Calculated properties

[LC-ωPBE-D3(BJ)/SMD//B3LYP-D4] Zr–O bond cleavage in Zr(OH)F2-OZr(OH)3 (a cluster model of ZrO2) by H3PO4 in aqueous solution, 3 additional explicit water molecules, 1 M etchant, alternative to the lowest pathway found, incoming group binds to the metal first (remark: this method missed its lab check; the metal has fewer neighbors than in many solids, so may react far more easily than its film; the metal may hold too few waters; ωB97M-V's barriers on metals are below measured ones; forms with a further bridge, which can be much lower, were left out): Gibbs energy of activation at 25 °C taken as the largest increase from the reactants or any preceding minimum = 56.7 kJ/mol
[r²SCAN-D4/SMD//B3LYP-D4] aqueous cleavage of the Si-C bond of Si(OH)3-CF3 (a cluster model of a low-k film, as made or after a plasma) by HF, with 3 extra explicit water molecules and 1 M etchant, via an associative route (remark: this method missed its lab check): Gibbs energy of activation at 25 °C taken as the largest increase from the reactants or any preceding minimum = 78.8 kJ/mol, log10 of the Eyring rate constant per bond (s⁻¹) at 25 °C and 1 M etchant = -1.0
[ωB97M-V/C-PCM//B3LYP-D4] the aqueous cleavage of the Si-C bond of Si(OH)3-CH2SiH3 (a cluster model of SiC or SiCO) by HF, 6 further explicit waters, etchant at 1 mol/L, an alternative to the lowest path found, associative path (remark: this method missed its lab check): Gibbs energy of activation at 25 °C taken as the largest increase from the reactants or any preceding minimum = 176.7 kJ/mol
[r²SCAN-D4/SMD//B3LYP-D4] aqueous cleavage of the Si-Si bond of SiH-Si at a corner of a ten-atom cage cut from silicon and capped with H, as on a (111) face (a cluster model of silicon) by water (helped by H3PO4), 3 further explicit waters, etchant at 1 mol/L, a second alternative to the lowest path found, direct path with no adduct (remark: this method missed its lab check): Gibbs energy of activation at 25 °C taken as the largest increase from the reactants or any preceding minimum = 158.9 kJ/mol
[LC-ωPBE-D3(BJ)/SMD//B3LYP-D4] aqueous cleavage of the Ga-O bond of Ga(OH)2(H2O)-OIn(OH)2(H2O) (a cluster model of an oxide of In, Ga, Zn or Sn, such as IGZO or ITO) by HF2⁻, plus 3 explicit H2O, etchant conc. 1 M, route beginning with attachment of the incoming group to the metal (remark: this method missed its lab check; rough, as its top isn't a saddle; the metal has fewer neighbors than in many solids, so may react far more easily than its film; the metal may hold too few waters; ωB97M-V's barriers on metals are below measured ones; forms with a further bridge, which can be much lower, were left out): Gibbs energy of activation at 25 °C taken as the largest increase from the reactants or any preceding minimum = 29.8 kJ/mol, log10 of the Eyring rate constant per bond (s⁻¹) at 25 °C and 1 M etchant = 7.6
[PBE0-D3(BJ)/SMD//B3LYP-D4] H3PO4-promoted hydrolytic cleavage of the SiF2-NH bond (Si–N) in cyclic SiF2NH(SiH2NH)2 (a cluster model for silicon nitride) in water, with 3 extra explicit water molecules and 1 M etchant, via an associative route (remark: this method missed its lab check; ωB97M-V's Si-N barriers are far below those from measured etch rates): Gibbs energy of activation at 25 °C taken as the largest increase from the reactants or any preceding minimum = 71.8 kJ/mol, log10 of the Eyring rate constant per bond (s⁻¹) at 25 °C and 1 M etchant = 0.2
[r²SCAN-D4/SMD//B3LYP-D4] the aqueous cleavage of the Sn-O bond of Sn(OH)3-OSn(OH)3 (a cluster model of SnO2) by F⁻, 6 further explicit waters, etchant at 1 mol/L, a path on which the metal first binds the new group (remark: this method missed its lab check; rough, as its top isn't a saddle; the metal has fewer neighbors than in many solids, so may react far more easily than its film; the metal may hold too few waters; ωB97M-V's barriers on metals are below measured ones; forms with a further bridge, which can be much lower, were left out): Gibbs energy of activation at 25 °C taken as the largest increase from the reactants or any preceding minimum = 49.2 kJ/mol, log10 of the Eyring rate constant per bond (s⁻¹) at 25 °C and 1 M etchant = 4.2
[ωB97M-V/SMD//B3LYP-D4] the aqueous cleavage of the Si-O bond of Si(OH)3-OSi(OH)3 (a cluster model of SiO2) by H3PO4 with H3O⁺, 3 further explicit waters, etchant at 1 mol/L, its parts already together, associative path (remark: this method missed its lab check): Gibbs energy of activation at 25 °C taken as the largest increase from the reactants or any preceding minimum = 73.3 kJ/mol, log10 of the pseudo-first-order Eyring rate constant per bond in s⁻¹ at 25 °C and 1 mol/L preassociated etchant = -0.1
[PBE0-D3(BJ)/SMD//B3LYP-D4] Si–O bond cleavage by aqueous H2PO4⁻ at Si(OH)2-O in the Si(OH)2O(SiH2O)2 ring (a cluster model of strained SiO2), with 3 extra explicit water molecules and 1 M etchant, via an associative route (remark: this method missed its lab check): Gibbs energy of activation at 25 °C taken as the largest increase from the reactants or any preceding minimum = 55.3 kJ/mol, log10 of the Eyring rate constant per bond (s⁻¹) at 25 °C and 1 M etchant = 3.1
[LC-ωPBE-D3(BJ)/SMD//B3LYP-D4] Ge–Si oxidation by ClO⁻(aq) in SiGe modeled as the Ge(SiH3)3-SiH3 cluster, extra explicit H2O: 3, etchant: 1 mol/L, reaction type: multistep oxidation (remark: this method missed its lab check; only the oxidant's O transfer was searched, and its Cl transfer may be much faster; ωB97M-V's barriers for Ge and SiGe are far above those from measured etch rates): Gibbs energy of activation at 25 °C taken as the largest increase from the reactants or any preceding minimum = 70.2 kJ/mol, log10 of the Eyring rate constant per bond (s⁻¹) at 25 °C and 1 M etchant = 0.5
[LC-ωPBE-D3(BJ)/SMD//B3LYP-D4] aqueous cleavage of the Si-O bond of Si(OH)3-OB(OH)3⁻ (a cluster model of borosilicate glass) by H3PO4 with H3O⁺, explicit solvation by 3 extra waters, 1 molar etchant in preassociated form, associative channel (remark: this method missed its lab check): Gibbs energy of activation at 25 °C taken as the largest increase from the reactants or any preceding minimum = 58.3 kJ/mol, log10 of the pseudo-first-order Eyring rate constant per bond in s⁻¹ at 25 °C and 1 mol/L preassociated etchant = 2.6
[r²SCAN-D4/SMD//B3LYP-D4] edge-site SiHF-Si bond of a Si10 cluster model of H-terminated Si(100), oxidized in water by a CH3CO3H + HF mixture, 3 additional explicit water molecules, 1 M preassociated etchant, stepwise oxidation (remark: this method missed its lab check): Gibbs energy of activation at 25 °C taken as the largest increase from the reactants or any preceding minimum = 41.4 kJ/mol, log10 of the pseudo-first-order Eyring rate constant per bond in s⁻¹ at 25 °C and 1 mol/L preassociated etchant = 5.5